* AgCuSb$_2$Se$_4$ [C2], at 300 kelvin: r²SCAN+rVV10 frequency below which heat is carried in 100 nm grains (50%) 27 cm-1, frequency below which heat is carried in 100 nm grains (90%) 97 cm-1
* Tb$_2$SnS$_5$ [Pbam], at 600 kelvin: DFT (r2SCAN) frequency below which heat is carried in 100 nm grains (50%) 66 cm-1, frequency below which heat is carried in 100 nm grains (90%) 166 cm-1